Computed values

monoclinic Li2HgGeF8 (C2/m) by r²SCAN -> abs(CQ) for Ge 22.8 MHz, frequency of the uppermost Ge NQR line 3.80 MHz
monoclinic CoInTiTe3 (P21/m) by r2SCAN+rVV10 -> electron DOS mass mde 3.8 m₀, effective density of states at the conduction band edge at room temperature 1.8e+20 per cm³, energy separation to the next conduction band of the same spin 0.00 eV, hole mass 0.64 m₀, DOS effective mass m*_DOS (holes) 1.1 m₀, NV (300 K) 2.9e+19 per cm³
tetragonal YBiO2F2 (P-4m2) by r²SCAN -> single-crystal elastic constant C11 197 GPa, single-crystal elastic constant C12 132 GPa, single-crystal elastic constant C13 77.1 GPa, single-crystal elastic constant C33 222 GPa, single-crystal elastic constant C44 26.2 GPa, single-crystal elastic constant C66 83.0 GPa
Sr2Pd3CuGa4 (P-4m2) by r²SCAN -> shortest Cu–Ga distance 2.50 angstrom, shortest Pd–Ga distance 2.50 angstrom, shortest Sr–Pd distance 3.31 angstrom